According to rev-vdW-DF2, the (211) surface of MoSi2 [I4/mmm] (outer planes as cut: Si/Mo/Si/Si at depths of 0.0/0.5/0.9/1.4 Å, axes: 3.2 × 3.2 × 7.9 Å) (remark: not checked against measurements) has a surface energy σ of 2.51 J m-2.